First-principles data

formula; case; theory; remark; isotropic In-115 hyperfine coupling of the atom with the most spin (charge state +2) [MHz]
In_i point defect near the interface of a-Al2O3 on a-InGaZn4O7; 4.6 Å into the amorphous Al2O3 from interface 1, bonded to 5 O at charge +3, bonded to 1 Al + 3 O at charge +1; DFT-HSE06; "one site in one model; this method missed its lab check"; 10615.9